Simulation summary

| formula | space group | case | theory | remark | result | lab value |
|---|---|---|---|---|---|---|
| AlGeP | P3m1 | (11-20) surface, 3.9 Å film | LDA | - | conduction band minimum below the vacuum level 4.2 eV | - |
| thenardite-type cadmium orthosilicate | - | neutral Cd antisite on the Si site, 28-atom supercell | HSE06 | - | theoretical largest eigenvalue gap in the neighborhood of the Fermi level 1.695 eV; theoretical occupied-unoccupied gap 0.732 eV; net spin magnetic moment per cell 2 μB; highest spin magnetic moment among all atomic sites 0.405 μB | - |
| LaRhGe | - | (11-20) surface slab, approximately 8 Å thick, indexed in the ordered unit cell, with Pb on the outermost Ge sites | r2SCAN | - | density of states within about 0.2 eV of the Fermi energy 0.659 states/eV per atom | - |
| V2WCr3 | Cmmm | - | HSE06 | doubtful: it includes the strain energy of another functional's geometry | E_f 0.4 eV atom⁻¹ | - |
| Y3Ni8Ag | Cm | neutral Y vacancy (next to 1 Ag, 12 Ni and 3 Y), 36-atom cell, from the pure elements | BEEF-vdW | doubtful: it includes the strain energy of another functional's geometry | E_f 2.0 eV | - |
| ZrCr3Mo3P4 | P-6m2, No. 187 | - | AM05 | doubtful: it includes the strain energy of another functional's geometry | ZrCr6P4–ZrMo6P4 mixing energy (P-6m2 endmembers as reference) 63.51 meV atom⁻¹ | - |
| Zr6CO2 | P-31m | (10-10) surface, 19.5 Å film | N12 | doubtful: it includes the strain energy of another functional's geometry | γ_surf 1.7 J/m² | - |
| Sc2Pd2Ga | Immm, No. 71 | neutral Ga antisite on the Pd site, pure-element reservoirs, 30-atom supercell | PET-OMAD-S (machine-learned potential) | - | E_f 0.7 eV | - |
| SrPtSb | P-6m2, No. 187 | (11-20)-oriented surface, t_film = 6.8 Å | PBEsol | - | density of states within about 0.2 eV of the Fermi energy 0.772 states/eV per atom | - |
| La6CoTe2 | P31m, No. 157 | substitutional Sr on the La site (13-fold site), sublattice concentration 1/18 | HSE06 | doubtful: the cells may differ in a second way, such as a distortion that only some of them made, so their differences needn't come from the stated change | energy of substitution 0.5 eV | - |
| famatinite Cu3SbS4 | - | substitutional Te on the Cu site (site 1 of 2), sublattice concentration 1/12 | r2SCAN | - | unit-cell edge length a 5.439 angstrom; lattice parameter c 10.88 angstrom; average distance from the dopant site to its 4 nearest neighbors 2.833 angstrom; volume change per atom 3.823 % | - |
| CaYIrZn | C2, No. 5 | - | optB88-vdW | - | density of states within about 0.4 eV of the Fermi energy 0.632 states/eV per atom | - |
| TiTaWRu | P4mm, No. 99 | (110)-oriented surface, t_film = 4.4 Å | HSE06 | - | theoretical band gap 0.0 eV | - |
| ScGeO | P4/nmm, No. 129 | substitutional N on the O site, sublattice concentration 1/8 | r2SCAN | doubtful | energy of substitution 3.8 eV | - |
| Ta2Mo4RuIr | Pmmm, No. 47 | - | HSE06 | - | bulk modulus B0 288 GPa | - |
| AgMnO2 | C2/m | - | PBEsol | not the ground state; doubtful: the moment doesn't fit the electron count, so bands are partly filled on this k-mesh | density of states within about 0.4 eV of the Fermi energy 0.288 states/eV per atom; DOS spin polarization near EF 18.34 %; highest spin magnetic moment among all atomic sites 3.306 μB | - |
| KLuO2 | R-3m, No. 166 | (11-20)-oriented surface, t_film = 8.4 Å | GAM | - | conduction band minimum below the vacuum level 1.6 eV | - |
| Ga4AlAs4Sb | R3m | (11-20) surface, 4.1 Å film | PBEsol | - | γ_surf 0.5 J/m² | - |
| L12 MnPt3 | Pm-3m | - | HSE06 | - | density of states within about 0.4 eV of the Fermi energy 0.507 states/eV per atom; DOS spin polarization near EF 7.09 %; highest spin magnetic moment among all atomic sites 4.339 μB | ordered moment = 3.6 μB (for Mn) |
| ZrIrSn | P-62c, No. 190 | substitutional Ga on the Sn site, sublattice concentration 1/12 | HSE06 | - | energy of substitution -0.2 eV | - |
| Li2HgBr4 | P-42m | In substituting for Hg, 1 in 4 | PBEsol+D3(BJ) | - | net spin magnetic moment per cell 0.926 μB; highest spin magnetic moment among all atomic sites 0.338 μB | - |
| PtIn6 | P4/mmm, No. 123 | substitutional Pd on the Pt site, sublattice concentration 1/4 | PBEsol | - | energy of substitution 0.1 eV | - |
| 15R-carborundum | R3m, No. 160 | substitutional Sn on the Si site (site 3 of 5), sublattice concentration 1/20 | r2SCAN | - | unit-cell edge length a 3.102 angstrom; lattice parameter c 38.09 angstrom; average distance from the dopant site to its 4 nearest neighbors 2.073 angstrom; volume change per atom 2.447 % | - |
| Au2CuSn | R3m, No. 160 | - | r2SCAN+SOC | - | density of states within about 0.4 eV of the Fermi energy 0.336 states/eV per atom | - |